Computed values

ZnAuP3 [C2/m, no. 12] / PBEsol / shortest distance from Au to its first shell of neighbours 2.330 Å / longest distance from Au to its first shell of neighbours 2.330 Å